At the DFT-HSE06 level, MgCdS2 (Pmmn) shows a theoretical band gap of 2.20 eV.

According to MS1, 2H-TaS₂ ((0001) plane strained biaxially by +3%) has a theoretical band gap of 0.00 eV.

At the HSEsol+SOC level, Ga₂AlInAs₃Sb (Cm, #8) ((100) plane strained biaxially by +1%) shows a theoretical band gap of 0.78 eV.

According to DFT-HSE06, orthorhombic perovskite LaGaO₃ (+2.4% [100]/[010] shear strain) has a theoretical band gap of 5.46 eV. In the lab, unstrained LaGaO3 (orthorhombic perovskite, Pnma) shows a band gap of 4.4 eV.